## SrBiO2Br in Cmcm
r2SCAN+SOC results
bulk modulus: 43 GPa

## K4PtPdF12 in R-3m
PET-MAD-S 1.6 (machine-learned potential) results
bulk modulus: 24 GPa